[r²SCAN+rVV10 with HSE06 band edges] I-42m Zr3GeO8(101) on Pnna SnWO4(100): hole barrier from Zr3GeO8 into SnWO4 = -1.95 eV, electron barrier from SnWO4 into Zr3GeO8 = 1.99 eV
[r²SCAN+rVV10 with HSE06 band edges] zinc tin arsenide (110) on gallium arsenide (110) (remark: not checked against measurements): hole barrier from ZnSnAs2 into GaAs = 0.09 eV, electron barrier from GaAs into ZnSnAs2 = -0.57 eV
[r²SCAN+rVV10 with HSE06 band edges] Ia-3 Ho2O3(110) on Ia-3 Dy2O3(110) (remark: 4f levels left out): hole barrier from Ho2O3 into Dy2O3 = -0.04 eV, electron barrier from Dy2O3 into Ho2O3 = 0.01 eV
[r²SCAN+rVV10 with HSE06 band edges] F-43m ZnS(100) on F-43m CuCl(100), fit 2 (remark: not checked against measurements): hole barrier from ZnS into CuCl = -1.25 eV, electron barrier from CuCl into ZnS = -0.21 eV
[r²SCAN+rVV10 with HSE06 band edges] TaRuSb(110) on copper indium telluride (110): hole barrier from TaRuSb into CuInTe2 = 0.11 eV, electron barrier from CuInTe2 into TaRuSb = 0.53 eV
[r²SCAN+rVV10 with HSE06 band edges] LSO(10-1) on KHgF3(100): hole barrier from Lu2SiO5 into KHgF3 = 0.37 eV, electron barrier from KHgF3 into Lu2SiO5 = 4.72 eV
[r²SCAN+rVV10] zinc tin phosphide (110) on cubic cadmium sulfide (110) (remark: not checked against measurements): hole barrier from ZnSnP2 into CdS = 0.91 eV, electron barrier from CdS into ZnSnP2 = 0.68 eV
[r²SCAN+rVV10 with HSE06 band edges] indium antimonide (110) on Sm2O2Se(01-11) (remark: 4f levels left out): hole barrier from InSb into Sm2O2Se = 1.36 eV, electron barrier from Sm2O2Se into InSb = -1.52 eV
[r²SCAN+rVV10 with HSE06 band edges] lead selenide (100) on iron monosilicide (100): hole barrier from PbSe into FeSi = 0.51 eV
[r²SCAN+rVV10 with HSE06 band edges] cesium azide (100) on barium selenide (100): hole barrier from CsN3 into BaSe = -1.82 eV, electron barrier from BaSe into CsN3 = 0.91 eV
[r²SCAN+rVV10 with HSE06 band edges] Pnna SnWO4(110) on I41/a AgTcO4(101): hole barrier from SnWO4 into AgTcO4 = 1.68 eV, electron barrier from AgTcO4 into SnWO4 = 0.95 eV
[r²SCAN+rVV10 with HSE06 band edges] gallium borate (10-14) on Sr4P2O(001): hole barrier from GaBO3 into Sr4P2O = -5.09 eV, electron barrier from Sr4P2O into GaBO3 = -0.69 eV
[HSE06] I-42d AgGaSe2(110) on I-42d MgGeAs2(110) (remark: not checked against measurements): hole barrier from AgGaSe2 into MgGeAs2 = -0.40 eV, electron barrier from MgGeAs2 into AgGaSe2 = -0.52 eV
[r²SCAN+rVV10 with HSE06 band edges] strontium telluride (100) on zinc silicon arsenide (110): hole barrier from SrTe into ZnSiAs2 = -0.62 eV, electron barrier from ZnSiAs2 into SrTe = -0.12 eV
[HSE06] silver iodide (110) on HgCdTe2(100) [zincblende (110)], lattice match 2 (remark: not checked against measurements): hole barrier from AgI into HgCdTe2 = -0.57 eV, electron barrier from HgCdTe2 into AgI = 1.25 eV
[r²SCAN+rVV10 with HSE06 band edges] Pna21 MgGeN2(010) on I-42d AgGaTe2(101): hole barrier from MgGeN2 into AgGaTe2 = -1.89 eV, electron barrier from AgGaTe2 into MgGeN2 = 1.22 eV
[r²SCAN+rVV10] aluminum phosphide (111)B on aluminum arsenide (111)A, lattice match 3 (remark: not checked against measurements): hole barrier from AlP into AlAs = -0.64 eV, electron barrier from AlAs into AlP = -0.43 eV
[r²SCAN+rVV10 with HSE06 band edges] silicon(110) on Ga2AsP(112) [zincblende (110)], lattice match 2 (remark: not checked against measurements): hole barrier from Si into Ga2AsP = -0.06 eV, electron barrier from Ga2AsP into Si = -0.70 eV
[r²SCAN+rVV10 with HSE06 band edges] rhombohedral molybdenum disulfide (0001) on ε-GaSe(0001): hole barrier from MoS2 into GaSe = -0.33 eV, electron barrier from GaSe into MoS2 = -0.70 eV
[r²SCAN+rVV10 with HSE06 band edges] cubic zinc sulfide (110) on calcium orthostannate (101): hole barrier from ZnS into Ca2SnO4 = 1.16 eV, electron barrier from Ca2SnO4 into ZnS = 0.09 eV
[r²SCAN+rVV10 with HSE06 band edges] thallium tetrafluoroaluminate (001) on ferroelectric orthorhombic hafnium oxide (100): hole barrier from TlAlF4 into HfO2 = 1.54 eV, electron barrier from HfO2 into TlAlF4 = 0.76 eV
[r²SCAN+rVV10 with HSE06 band edges] KGa3(110) on Ag2BaS2(0001): hole barrier from KGa3 into Ag2BaS2 = 1.03 eV, electron barrier from Ag2BaS2 into KGa3 = -0.44 eV
[r²SCAN+rVV10 with HSE06 band edges] lanthanum borate (101) on calcium telluride (100): hole barrier from LaBO3 into CaTe = -3.14 eV, electron barrier from CaTe into LaBO3 = 1.57 eV
[r²SCAN+rVV10 with HSE06 band edges] silicon(100) on Sr2In2O5(100): hole barrier from Si into Sr2In2O5 = 1.35 eV, electron barrier from Sr2In2O5 into Si = 0.17 eV
[r²SCAN+rVV10 with HSE06 band edges] potassium zinc fluoride (100) on AgIn5Se8(001): hole barrier from KZnF3 into AgIn5Se8 = -1.67 eV, electron barrier from AgIn5Se8 into KZnF3 = 3.52 eV
[r²SCAN+rVV10 with HSE06 band edges] hexagonal boron nitride (0001) on lead sulfide (100): hole barrier from BN into PbS = -2.28 eV
[r²SCAN+rVV10 with dielectric-dependent hybrid r²SCAN band edges] F-43m CdS(110) on P-4m2 AlInAs2(100) [zincblende (110)], fit 3 (remark: this method missed its lab check): hole barrier from CdS into AlInAs2 = -1.45 eV, electron barrier from AlInAs2 into CdS = -0.43 eV
[HSE06] boron phosphide (111)B on cubic gallium nitride (111)A, lattice match 3 (remark: not checked against measurements): hole barrier from BP into GaN = 1.86 eV, electron barrier from GaN into BP = 0.79 eV
[r²SCAN+rVV10 with HSE06 band edges] HgCdTe2(001) [zincblende (100)] on Mg3NF3(100): hole barrier from HgCdTe2 into Mg3NF3 = 1.51 eV, electron barrier from Mg3NF3 into HgCdTe2 = -3.54 eV
[r²SCAN+rVV10 with HSE06 band edges] P63/m Si3N4(11-20) on P63mc AlN(10-10): hole barrier from Si3N4 into AlN = -0.43 eV, electron barrier from AlN into Si3N4 = -0.28 eV
[HSE06] aluminum arsenide (110) on AlInP2(100) [zincblende (110)], lattice match 2 (remark: not checked against measurements): hole barrier from AlAs into AlInP2 = 0.15 eV, electron barrier from AlInP2 into AlAs = -0.06 eV
[r²SCAN+rVV10 with HSE06 band edges] ruthenium diselenide (100) on Sr3P4(100): hole barrier from RuSe2 into Sr3P4 = -0.08 eV, electron barrier from Sr3P4 into RuSe2 = -0.36 eV